First-principles data

Compound; Space group; System; Theory; Result
MgLa2RhO6; P21/c; (010) surface, 5.6 Å film; r²SCAN; largest spin moment on one atom 0.533 μB
MgTi2O4; Fd-3m; Ni substituting for Ti, 25% Ni; v2-sregTM; largest spin moment on one atom 1.566 μB
InCrO₂; R3̄m, rhombohedral; -; r²SCAN; "largest spin moment on one atom 2.602 μB; spin polarisation near the Fermi level -8.50 %"
MnNiS₄; C2/m, monoclinic; two-dimensional structure, 1L; MS-PBEl; largest spin moment on one atom 2.946 μB